Simulation summary

Calculations on Hf3TiN2Cl4 (P3m1) with r2SCAN+rVV10, for the best-conducting or the mean polarisation yield a lowest plasmon energy ħω_p (highest-conductivity or averaged polarization) of 22.42 eV.
With r2SCAN+rVV10, for the best-conducting or the mean polarisation, we obtain for Hf2Se (P6_3/mmc, No. 194) a lowest plasmon energy ħω_p (highest-conductivity or averaged polarization) of 19.17 eV.
Calculations on YPd2Sb (Fm-3m, No. 225) with r2SCAN, for the best-conducting or the mean polarisation yield a lowest plasmon energy ħω_p (highest-conductivity or averaged polarization) of 12.71 eV.
Calculations on Li2SrBi2 (P4/nmm, No. 129) with r2SCAN+rVV10, for the best-conducting or the mean polarisation yield a lowest plasmon energy ħω_p (highest-conductivity or averaged polarization) of 2.08 eV.
With r2SCAN+rVV10, for the best-conducting or the mean polarisation, we obtain for MgIn2Te (P4/mmm, No. 123) a lowest plasmon energy ħω_p (highest-conductivity or averaged polarization) of 13.08 eV.
Calculations on PdCuZn2 (Fm-3m, No. 225) with r2SCAN, for the best-conducting or the mean polarisation yield a lowest plasmon energy ħω_p (highest-conductivity or averaged polarization) of 13.13 eV.
Calculations on Nb2In7C (R-3m) with r2SCAN, for the best-conducting or the mean polarisation yield a lowest plasmon energy ħω_p (highest-conductivity or averaged polarization) of 12.98 eV.
Calculations on SrZn4Al (Cmmm) with r2SCAN, for the best-conducting or the mean polarisation yield a lowest plasmon energy ħω_p (highest-conductivity or averaged polarization) of 12.07 eV.